DFT results

Crystal	System	Theory	Remark	C 1s core-level shift (CLS) vs. C bonded to H, 2 C and Zr in gas-phase ZrCp(NMe2)3 [eV]	Initial-state part of the C 1s shift (relative to C bonded to H, 2 C and Zr in gaseous ZrCp(NMe2)3) [eV]	Final-state (screening) part of the C 1s shift (relative to C bonded to H, 2 C and Zr in gaseous ZrCp(NMe2)3) [eV]
bare β-Si3N4(0001)	C atom (bonded to H, 2 C and Zr) of intact adsorbed ZrCp(NMe2)3, coverage 0.67 per nm²	r2SCAN ΔSCF on r2SCAN+rVV10 geometries	not checked against measurements; the surface is metastable, as it has a lower form; partly dissociated, with a bond stretched by over 18%	-0.63	0.45	-1.08